We ran HSE06 on r²SCAN geometries on an In atom (bonded to 6 O; 3.69 Å from the defect) at interstitial H (charge -1; as H on metal; nearest metals Zn at 1.5 Å, Zn at 1.8 Å, Zn at 1.9 Å, Zn at 2.9 Å and Zn at 3.4 Å) in amorphous indium gallium zinc oxide with an atomic ratio of In:Ga:Zn = 2:1:3 (remark: such values missed their lab check, which had only other elements; a learned potential made the glass; usually not the lowest form at this charge; includes a lasting rearrangement of the glass) and found that its quadrupole coupling C_Q of ¹¹⁵In is 258 MHz.

When the gas-phase protolysis Pt(CH3)3Cp + HCl → Pt(CH3)3Cl + CpH is calculated with ωB97M-V//ωB97X-D3(BJ) (remark: this method missed its lab check on transition metals' reaction enthalpies), the reaction enthalpy at 298 K is 47.8 kJ/mol, the Gibbs energy of reaction at 100 °C and 1 bar is 33.2 kJ/mol, the Gibbs energy of reaction at 200 °C and 1 bar is 29.5 kJ/mol, the Gibbs energy of reaction at 300 °C and 1 bar is 26.1 kJ/mol and the Gibbs energy of reaction at 400 °C and 1 bar is 22.8 kJ/mol.

When outward chlorine transport at the MoSi2(112) surface (tetragonal phase, Si termination) (chlorine at 1.2 atoms/nm², resurfacing from the most favorable site at most 2.15 Å deep to the most favorable surface site) is calculated with BEEF-vdW on rescaled rev-vdW-DF2 geometries (remark: not checked against measurements; a host atom moved far off its site; metastable, as a structure with a displaced host atom lies over 1 eV lower; a lower route may have been missed; the saddle leads to a state with a displaced host atom; not the effective barrier, as the route passes a lower minimum that would trap the atom), the energy of the saddle point relative to the starting site (without zero-point energy) is 0.10 eV.

We ran DFT-r2SCAN on interstitial S in Ti in P63/mmc (most stable site, S next to 6 Ti) and found that its vibrational energy ħω of S in the fixed host (lowest of three modes) is 47 meV, its vibrational energy ħω of S in the fixed host (middle of three modes) is 47 meV and its vibrational energy ħω of S in the fixed host (highest of three modes) is 52 meV.

When the reaction Si-O + H2 → Si-H + H-O of one molecule with one Si-O bond in non-crystalline SiOₓ of composition x = 1.5 (Si44O66 cell) (a single typical 1.6 Å bond between the attacked Si (bound to 4 O) and the leaving O (bound to 2 Si, bond angle 156°)) is calculated with PBE0-D3(BJ) on r²SCAN+rVV10 geometries (remark: the same calculation in r2SCAN+rVV10 missed its lab check on reaction energies; the glass is a bond-switching model; the attacked bond doesn't fully break), the reaction energy (from the free gas and the empty glass, negative if favourable) is 1.46 eV.

We ran r²SCAN+rVV10 on the reaction Ga(C2H5)3(g) → Ga(C2H5)2* + C2H5* (dissociative adsorption; Ga(C2H5)2 goes to the As atom and C2H5 to the In atom) at a threefold atom at the trench's edge and the dimer atom that it bears (bare In and bare As) on clean InAs(001)-β2(2×4) (2.96 nm² cell) and found that its Ga-As distance at the transition state (a bond that the reaction forms) is 2.56 Å, its C-In distance at the transition state (a bond that the reaction forms) is 2.39 Å, its Ga-C distance at the transition state (a bond that the reaction breaks) is 2.40 Å and its lower bound on the transition state's imaginary frequency is 42 cm-1.

When Ru(MeCp)2 adsorbed on Ru(0001) precovered with 7.5 CO per nm² (surface cell area 1.59 nm²) is calculated with rev-vdW-DF2, the shortest bond from adsorbate H to surface Ru is 2.01 Å, the shortest bond from adsorbate C to surface Ru is 2.38 Å, the longest Ru-C bond length within the adsorbate is 2.23 Å and the longest C-C bond length within the adsorbate is 1.49 Å.

When a 5-atom Sb cluster on Si(100)-(2×1), with one H on each dimer atom (lowest heaped or upright form) is calculated with r²SCAN+rVV10, the shortest Sb-Sb distance within the cluster is 2.80 Å, the shortest distance to a surface H atom is 2.90 Å, the net Bader charge on the cluster is 0.08 e, the net Hirshfeld spin moment on the cluster is 1.0 μB and the adhesion energy against the free cluster frozen in this shape (positive if bound) is 0.60 eV.

When N on O's site next to a vacancy of O in monoclinic HfO2 in P21/c (on the O site with 4 Hf neighbours at a mean 2.20 Å and the O site with 4 Hf neighbours at a mean 2.20 Å, net spin 0 μB at charge -1 and 1 μB at charge -2, in a metastable form at charge -2) is calculated with DD-r²SCAN (remark: the pair isn't bound at some charges; such values missed their lab check), the relaxation energy (charge -1, from the geometry of charge -2) is 0.82 eV, the Huang Rhys factor (charge -1, from the geometry of charge -2) is 22, the effective phonon energy (charge -1, along the -1/-2 configuration coordinate) is 29 meV and the effective phonon energy (charge -2, along the -1/-2 configuration coordinate) is 28 meV.

When platinum replacing silicon (Pt_Si) in zircon (ZrSiO4) (optimal growth conditions for doping, Pt at 0 eV and Si at -7.11 eV on a chemical-potential scale where the pure elements are 0) is calculated with r²SCAN with HSE06 band edges (remark: not checked against measurements), the formation energy with Fermi level at valence band top (charge +2) is 1.41 eV, the formation energy with Fermi level at valence band top (charge +1) is 2.18 eV, the formation energy with Fermi level at valence band top (charge 0) is 3.99 eV, the formation energy with Fermi level at valence band top (charge -1) is 7.14 eV, the formation energy with Fermi level at valence band top (charge -2) is 11.11 eV and the formation energy with Fermi level at valence band top (charge -3) is 15.94 eV.

When the gas-phase protolysis SiH(N(CH3)2)(OH)2 + H2O → Si(N(CH3)2)(OH)3 + H2 is calculated with ωB97X-D3(BJ), the activation entropy at 298 K and 1 bar (from separated reactants, singlet path) is -169.4 J/(mol K) and the zero-point contribution to the activation enthalpy (from separated reactants, singlet path) is 1.5 kJ/mol.

We ran PBEsol on HSE06 geometries on a boron-on-nitrogen antisite next to a nitrogen-on-boron antisite (B_N–N_B) in hexagonal boron nitride (q=-1, S=1/2, approx. C1, expt. lattice) (remark: this charge is never the stable one) and found that its net spin on all the B atoms is 0.88 electrons and its net spin on all the N atoms is 0.12 electrons.